Simulation summary

Si2N2O (Cmc21), cleavage on the (100) plane, sinoite structure, axes c < b < a, a cut that shares one atomic plane's atoms between the two sides, with O outermost on both sides / DFT-r2SCAN (remark: not checked against measurements; this cut was chosen for its relaxed work, and a flat one may break fewer bonds) / unrelaxed cleavage energy (total for both faces): 6.81 J m⁻² / critical cleavage stress σ_c for rigid separation: 54.8 GPa / critical opening δ_c at peak cohesive stress: 0.45 Å / unrelaxed work of separation per bond broken: 5.67 eV
polar orthorhombic (Pca21) Hf0.25Zr0.75O2 with Sr on 6.25% of the cation sites and compensating vacancies on 3.12% of the O sites, stress-free, one quasi-random Zr23Hf7Sr2O62 cell / DFT-HSE06 (remark: not checked against measurements) / ε_∞ (mean): 4.50
SiO2/Si0.75Ge0.25(001) interface with the Si0.75Ge0.25 strained to Si, Si dangling bond (backed by two Si and one Ge, a model of the Pb1 centre) near the interface, 1.0 Å into the Si0.75Ge0.25 from interface 1, total charge 0, reaction: Si-F + H2O → Si-OH + HF / HISS (remark: one path at one site in one model; a higher saddle may be missing; not checked against measurements) / forward activation energy: 1.43 eV / E_a,rev: 1.02 eV
baddeleyite (ZrO2), complex of zirconium-site calcium and zirconium-site tantalum (CaZr–TaZr), charge -2, spin 1/2, about C1 symmetry, nucleus: Zr with 7 O at 2.06 to 2.27 Å, 3.43 Å from the atom with the most spin / DFT-HSE06 / local spin population from Voronoi analysis: 0.012 electrons / N_s↑ − N_s↓ in the atom's PAW sphere: 0.003 electrons / d-projected spin magnetization within the atom's PAW sphere: 0.009 electrons
Mg_Hf at the 180° domain wall on (010) in polar orthorhombic HfO2 (space group Pca2_1), same tetragonal distortion in both domains, no polar-layer offset, q = -2, defect at nonpolar parent coordinates (0, 0, 0), 53 Å² of DW per defect, DW motion without O leaving its cation tetrahedron / HSE06 on r2SCAN+rVV10 geometries (remark: not checked against measurements; uncorrected for its images' field, which can attract the wall) / E_a for the wall step through the defect, easier direction: 0.128 eV / domain-wall step barrier through the defect, harder direction: 0.331 eV / E_a for domain-wall motion past the defect (overall, easy direction): 0.412 eV / overall energy barrier for the domain wall to pass the defect, harder direction: 0.429 eV
rhombohedral YOF, yttrium-site iron (FeY) / DFT-r2SCAN / μ_Fe in the PAW sphere at defect charge state q = -2: 3.06 Bohr magnetons / μ_Fe in the PAW sphere at defect charge state q = -3: 2.50 Bohr magnetons
one Pt dopant at a first-layer Ru lattice site of the Ru(10-11) slab / rev-vdW-DF2 (remark: this method missed its lab check on pure metals) / substitutional formation energy E_form (Pt supplied by solid platinum, Ru removed to solid ruthenium): -0.83 eV / E_segr from a like site at 4.4 Å depth to this site (negative if exothermic): -0.81 eV
galena (PbS) (Fm-3m, No. 225), chromium in an interstitial position (Cr_i) / r2SCAN+rVV10 (remark: a lower state may be missing) / unpaired-spin count for q = +3: 3 / unpaired-spin count for q = +2: 4 / unpaired-spin count for q = +1: 5 / μ_Cr in the PAW sphere at defect charge state q = +3: 2.72 Bohr magnetons / μ_Cr in the PAW sphere at defect charge state q = +2: 3.20 Bohr magnetons / μ_Cr in the PAW sphere at defect charge state q = +1: 3.50 Bohr magnetons
rutile (TiO2), titanium-site aluminum (AlTi), M_tot = 1 μ_B at q = 0, M_tot = 0 μ_B at q = -1 / DFT-HSE06 (remark: depends on the cell's size; the host itself traps this carrier about as well) / (0/-1) level relative to the valence band maximum: 0.35 eV / (0/-1) level's depth below the conduction band minimum: 3.07 eV
substitutional H on an O site in amorphous indium niobium oxide (In/Nb = 5/1) / HISS (remark: a learned potential made the glass; not checked against measurements; leaves out levels buried in the valence band; some of its traps are shallow in r2SCAN, and may ionise in a larger cell) / standard deviation across sites of the occupied Kohn–Sham defect state energy, in the -1 charge state: 0.55 eV
a rearranged form of fluorinated α-Al2O3(1-102), with terminal F and bridging F, after replacing 2.5 O per nm² by 2 F each, 1.22 nm² cell / r2SCAN+rVV10 (remark: a rebuilt layer, which a real surface needn't reach; from a provisional projection) / mean ICOHP of the intact back bonds to F before the modification (lifted surface Al bonded to 2 F of the added atoms): -5.02 eV / mean ICOHP of the intact back bonds to F after the modification (lifted surface Al bonded to 2 F of the added atoms): -4.75 eV
NbB2 (P6/mmm), Li on Nb's site / optB86b-vdW on r2SCAN geometries (remark: not checked against measurements) / Li impurity formation energy, referenced to bulk Li and bulk Nb: 0.25 eV
a single S adatom on monolayer 1T-PtS2 / r2SCAN+rVV10 (remark: this method missed its lab check on barriers; the program warned about an electronic state) / hopping diffusion barrier E_hop along the lowest-barrier direction: 1.437 eV
the product complex of the gas-phase protolysis WOCl3F + HCl → WOCl4 + HF, singlet / ωB97M-V//ωB97X-D3(BJ) (remark: not checked against measurements) / relative enthalpy at 298 K (vs. separated reactants): -2.8 kJ mol⁻¹
the aqueous cleavage of the Sn-O bond of Sn(OH)3-OIn(OH)2(H2O) (a cluster model of an oxide of In, Ga, Zn or Sn, such as IGZO or ITO) by HF, 3 further explicit waters, etchant at 1 mol/L, a path on which the metal first binds the new group / ωB97M-V/C-PCM//B3LYP-D4 (remark: this method missed its lab check; the metal has fewer neighbors than in many solids, so may react far more easily than its film; the metal may hold too few waters; ωB97M-V's barriers on metals are below measured ones; forms with a further bridge, which can be much lower, were left out) / Gibbs free energy barrier at 25 °C (largest rise from the reactants or any preceding minimum): 44.7 kJ mol⁻¹ / log10 of the reaction rate per bond in 1/s from the Eyring equation at 25 °C with 1 M etchant: 5.0
NH* dissociation to H* and N* on the Rh(100) surface / harmonic transition-state theory on rev-vdW-DF2 (remark: this method missed its lab check on barriers) / log10 of the forward rate constant in s⁻¹ at 200 °C: 0.4 / log10 of the forward rate constant in s⁻¹ at 300 °C: 2.7 / log10 of the forward rate constant in s⁻¹ at 400 °C: 4.3 / lg(k_rev/s⁻¹) at 300 °C, site-normalised, unit coverages: 2.8
amorphous Ga-Zn oxide (Ga:Zn = 1:1), Ga atom (bonded to 4 O; 2.84 Å from the defect) at an O vacancy holding one H (charge +1; as H on metal; the missing O was bonded to 1 Ga and 2 Zn; nearest metals Zn at 1.6 Å, Zn at 1.9 Å, Ga at 2.8 Å, Ga at 3.2 Å and Ga at 3.4 Å) / DFT-r2SCAN (remark: such values missed their lab check; a learned potential made the glass; includes a lasting rearrangement of the glass) / nuclear quadrupole coupling constant C_Q of ⁷¹Ga: -18.4 MHz / η (EFG): 0.43
ordered Hf0.5Zr0.5O2 (Pc, No. 7), complex of oxygen-site nitrogen and oxygen-site nitrogen (NO–NO), polar orthorhombic phase, Hf and Zr in alternate (001) planes, charge -1, spin 1/2, on the O site with 2 Hf and 1 Zr at a mean 2.11 Å and the O site with 2 Hf and 2 Zr at a mean 2.19 Å, about C1 symmetry, nucleus: O with 2 Zr at 2.14 to 2.26 Å and 2 Hf at 2.15 to 2.25 Å, 2.79 Å from the atom with the most spin / r2SCAN on HSE06 geometries (remark: this charge is never the stable one) / ¹⁷O C_Q: -1.57 MHz / local spin population from Voronoi analysis: 0.026 electrons
alpha-quartz SiO2 (P3221), Zr on Si's site next to interstitial Cu, in its lowest form at each charge / DD-r2SCAN (remark: not checked against measurements) / (+2/+1) level relative to the valence band maximum: 3.68 eV / pressure coefficient of the (+2/+1) transition level relative to the valence band maximum: 88 meV/GPa / d(E_C − E_T)/dp, +2/+1 level: 41 meV/GPa
H atom adsorbed on Ir(211) at a H precoverage of 9.1 nm⁻², slab area 1.09 × 10⁻¹⁴ cm² per cell / rev-vdW-DF2 (remark: this method missed its lab check on clean surfaces) / formation energy referenced to gas-phase H2: -0.44 eV / adsorption energy penalty vs. the clean surface (positive = weaker binding): 0.33 eV
GeO2 on Ge(001), O atom (bonded to 2 Ge at 1.73 to 1.80 Å with an angle of 140°; 3.7 Å from the defect's centre; 1.8 Å into the amorphous GeO2 from the interface) at a Ge dangling bond (backed by three Ge) (charge -1; 0.6 Å into the Ge from the interface) in a stack / r2SCAN ΔSCF on HSE06 geometries (remark: atoms' shifts narrowly missed their lab check; one small model of the interface) / O 1s core-level shift relative to the same atom in the defect-free structure: -0.45 eV
alpha-quartz GeO2, germanium-site magnesium (MgGe), spin magnetic moments of 0 and 1 μB in charge states 0 and -1, respectively, metastable in charge state 0 / HISS (remark: it has rearranged away from the named sites; this method missed its lab check) / (0/-1) level relative to the valence band maximum: 2.61 eV / (0/-1) level's depth below the conduction band minimum: 4.30 eV
MFM capacitor of tetragonal (P4mm) KNbO3 (001) with its Co-terminated CoAl(001) top and bottom electrodes shorted, 16 cation planes, lower termination NbO2, upper termination KO, CsCl-structured CoAl electrodes epitaxially strained to the film, no intermixing, single domain, P away from the lower interface / r2SCAN+rVV10 (remark: not checked against measurements) / out-of-plane strain ε_zz in the middle of the film (vs. bulk at the same in-plane lattice constants): -0.6 % / average out-of-plane polar cation–anion displacement in the bulk: 0.14 Å
amorphous-phase La2Si2O7, one H2O molecule, at one cell's bottleneck, in a ring of 2 La, 3 Si and 5 O atoms, centred 1.29 Å from the nearest atom of the undisturbed glass, closest contact H to O 1.82 Å / r2SCAN+rVV10 (remark: not checked against measurements; a learned potential made the glass; bonds of the glass change; for the intact gas, which may also react with the glass; a lower path may be missing) / permeation activation energy E_P (maximum along the most favorable pathway through the glass, measured from the free gas): 0.62 eV / change in the permeation barrier due to zero-point motion: 0.11 eV